Crystal	Case	Theory	Remark	Result
Mo(110), with half a layer of O in threefold hollows (2×1)	surface O atom (bonded to 2 Mo, and to Hf of the adsorbate; 0.5 Å above the adsorbate-free surface's top heavy atom) beside the adsorbed product of the step HfCl4 → HfCl3* + Cl*, coverage 0.89 per nm²	RPBE ΔSCF on r2SCAN+rVV10 geometries	its lab check passed, but had no case like this; the product may have lower forms	O 1s core-electron binding energy (CEBE) from E$_F$ on a scale anchored to one measured line 530.43 eV
α-cristobalite SiO$_2$(101) slab with single (Q3) silanols at a coverage of 4.9 nm⁻²	O atom (in Cl2HMoOS; bonded to Mo) of the adsorbed product of the step O-MoOCl3* + H2S → O-MoOCl2(SH)* + HCl (earlier: MoOCl4 binds at O-H and loses Cl as HCl), θ = 0.61 nm⁻²	HSE06 ΔSCF on r2SCAN+rVV10 geometries	its lab check passed, but had no case like this; the product may have lower forms	E$_B$(O 1s) (adsorbate-free surface E$_{vac}$ = 0, calibrated to one experimental line) 538.05 eV; ΔE$_B$(O 1s) relative to the substrate line 0.10 eV
bare W(110)	O atom (bonded to 3 W of the surface; one of 2 alike) of reacted O2 (split into 2 × O (on W)), coverage 0.88 per nm²	RPBE ΔSCF on r2SCAN+rVV10 geometries	its lab check passed, but had no case like this; other products may be lower	O 1s core-electron binding energy (CEBE) from E$_F$ on a scale anchored to one measured line 530.58 eV
pristine (010) facet of Pnma NiSi (smallest lattice constant b)	O atom (bonded to C, and to Si of the surface) of intact adsorbed COS, θ = 0.89 nm⁻²	r2SCAN ΔSCF on r2SCAN+rVV10 geometries	its lab check passed, but had no case like this; the thin slab distorts; the surface is metastable, as it has a lower form	O 1s core-electron binding energy (CEBE) from E$_F$ on a scale anchored to one measured line 531.81 eV